Simulation summary

1. Cd6 S1 Se3 Te2 (Cm), neutral point defect V(Te) (site 2 of 2), 24-site supercell, all Δμ = 0 relative to the elemental phases: r2SCAN+D4 (remark: doubtful: it includes the strain energy of another functional's geometry) defect formation energy 2.83 eV
2. MgGeP₂ (magnesium germanium phosphide) (I4̄2d): HSEsol calculated maximum bandgap in the neighbourhood of the Fermi energy 1.943 eV, calculated HOMO-LUMO gap 1.943 eV; vs experimental value: MgGeP2 (sphalerite, F-43m): band gap = 2.0 eV
3. half-Heusler VRuSb, (110)-oriented surface, 8.4 Å thick film: HSE06 calculated Eg (direct) 0.856 eV
4. ordered TaNiGe₀.₅Si₀.₅ (Pmc2₁), (010)-oriented surface, 14.1 Å thick film: PBEsol mean density of states in a window of roughly ±0.2 eV centred on EF 0.761 states/eV per atom